Computed values

ordered GeSe0.25S0.75 (P-1), substitutional B on the S site, an ordered alloy, on the 2i site with 3 Ge neighbours at a mean 2.43 Å by DFT-HSE06 (remark: this charge state isn't settled) -> minimum B–S interatomic distance in charge state +5 1.89 Å, Δr(B) from the lattice site, q = +5 3.29 Å, minimum B–S interatomic distance in charge state +3 1.79 Å, Δr(B) from the lattice site, q = +3 2.54 Å, minimum B–S interatomic distance in charge state +1 1.93 Å, Δr(B) from the lattice site, q = +1 1.14 Å
ordered ZnSe0.25S0.75 (P-43m), substitutional B on the Se site, an ordered alloy by DFT-HSE06 -> minimum B–S interatomic distance in charge state +5 1.83 Å, Δr(B) from the lattice site, q = +5 2.80 Å, minimum B–S interatomic distance in charge state +3 1.85 Å, Δr(B) from the lattice site, q = +3 2.33 Å, minimum B–S interatomic distance in charge state +1 1.88 Å, Δr(B) from the lattice site, q = +1 1.28 Å